First-principles data

With r²SCAN ΔSCF on r²SCAN+rVV10 geometries, we obtain for a Cl atom (in CH3Cl2Si; bonded to Si, and to Hf of the surface) of reacted SiMeCl3 (split into CH3Cl2Si (on Hf and O) and Cl (on Hf)) on OH-terminated m-HfO$_2$(-111) (terminal OH: 2.3 nm⁻², bridging OH: 2.3 nm⁻²) (coverage 0.76 per nm²) (remark: its lab check passed, but had no case like this; other products may be lower) a core-level Cl 2p3/2 binding energy (from the vacuum level of the adsorbate-free surface, calibrated to one measured line) of 205.14 eV. Calculations on P on Si's site next to interstitial H in α-quartz SiO2 in P3221 (net spin 0 μB at charge +2 and 1 μB at charge +1) with DD-r²SCAN + one-dimensional multiphonon theory with HSE06 coupling (remark: it has rearranged away from the named sites; one charge is never the lowest (negative U); the pair isn't bound at some charges; the carrier changes its orbital on the way; one vibration describes it poorly; from an extrapolated curve; other routes probably dominate; near or past the s-wave limit, so it only shows fast capture; such values missed their lab check badly, and real capture can be far faster) yield a direct multiphonon capture cross-section at 300 K (electron capture at charge +2) of 4.3e-12 cm².